Computed values

crystal, case, theory, remark, result
a 3-atom Co cluster on α-cristobalite SiO2(101) with 4.9 Si-H per nm², unreacted with the surface, r2SCAN+rVV10, "this method missed its lab check; rests on an intact structure that is metastable against reacting with the surface; the flat form may be barely stable, or a saddle; the heaped form may be barely stable, or a saddle", energy of the heaped or upright form less the flat-lying form 0.82 eV
"O-substituted SiGe (F-43m, Ge-site dopant fraction 6.25%, dopant concentration 1.5×10²¹ cm⁻³)", "ordered alloy, periodic array of neutral dopants, at the undoped r2SCAN lattice, site symmetry mm2, no spin-orbit coupling", TASK on r2SCAN geometries, not checked against measurements; the host is distorted throughout the cell; its carriers are neither clearly free nor bound; the valence band edge is ill-defined, shift on doping of the lowest level into which the valence band edge splits -0.430 eV; spectral weight of the lowest level into which the valence band edge splits 38 %; shift on doping of the second-lowest level into which the valence band edge splits 0.140 eV; spectral weight of the second-lowest level into which the valence band edge splits 28 %; shift on doping of the third-lowest level into which the valence band edge splits 1.138 eV; spectral weight of the third-lowest level into which the valence band edge splits 16 %